Calculated properties

WC run on monoclinic Ag2SiTe3 (No. 8), lead-for-silver substitution (PbAg), 1 in 12 (remark: doubtful: it includes the strain energy of another functional's geometry) finished: substitution energy = 0.15 eV
MEAM (force field) run on tetragonal Pd4Cu5 (110) (No. 139), 17.0 Å film finished: surface energy = 1.40 J/m²
DFT-PBEsol run on LaZrNbN3 (P21/m) finished: energy of formation = -1.59 eV per atom
DFT-PBEsol run on orthorhombic Ba7Al4Ge9 (No. 42), mercury-for-aluminum substitution (HgAl) (4-fold site), 1 in 8 finished: density of states within about 0.4 eV of the Fermi level = 0.361 states/eV per atom
DD-RSH-CAM run on rhombohedral LiAlO2 (No. 160) finished: theoretical band gap = 5.96 eV
MACE-MPA-0 (machine-learned potential) run on Au3AgZn4 (R-3m) finished: lowest optical phonon at the zone centre (negative if imaginary) = 37.19 cm⁻¹
DFT-PBEsol run on tetragonal MgLa2Y (110) (No. 99), 5.2 Å film finished: surface energy = 0.89 J/m²
optB86b-vdW run on monoclinic ordered Cd0.6Hg0.4Se0.4Te0.6 (No. 8) finished: theoretical gap between filled and empty levels = 0.000 eV